Calculated properties

Compound  Symmetry  experiment  Method  ΔEf [eV atom⁻¹]
hexagonal K₂Mn₃V₂O₈(CO₃)  P6₃/m, hexagonal  -  r2SCAN+U  -2.25
orthorhombic Hf₃FeC  Cmcm, orthorhombic  -  r2SCAN meta-GGA  -0.43
orthorhombic LiB₆C  Amm2, orthorhombic  -  r2SCAN meta-GGA  -0.27
tetragonal V₁₄MoRh  P4/mmm, tetragonal  -  r2SCAN meta-GGA  -0.12
monoclinic LaRuZn₂  C2/c, monoclinic  -  r2SCAN meta-GGA  -0.34
tetragonal Pd₁₂Cu₃Au  P4/mmm, tetragonal  -  r2SCAN meta-GGA  -0.06
CsFeAsF6  C2  -  r2SCAN+U  -2.47
cubic MgTaNi₄  F-43m, cubic  -  r2SCAN meta-GGA  -0.20
CuMn2(PO4)3  P-1  -  r2SCAN+U  -2.10
tetragonal GaP  P4₂/mnm, tetragonal  GaP (zincblende, F-43m): formation enthalpy = -102.5 kJ/mol (300 K)  r2SCAN meta-GGA  -0.43
tetragonal V₅CrRu₂  I4/mmm, tetragonal  -  r2SCAN meta-GGA  -0.29
hexagonal Ce₃AlCrS₇  P6₃, hexagonal  -  r2SCAN meta-GGA  -1.96
tetragonal ScNi₅As  P4/mmm, tetragonal  -  r2SCAN meta-GGA  -0.33
rhombohedral SrHfS₃  R3c, rhombohedral  -  r2SCAN meta-GGA  -2.05
triclinic C₂₈H₂₈N₂O₈  P-1, triclinic  -  r2SCAN+rVV10  -0.28
monoclinic Li₄MnSbO₆  C2, monoclinic  -  r2SCAN+U  -2.12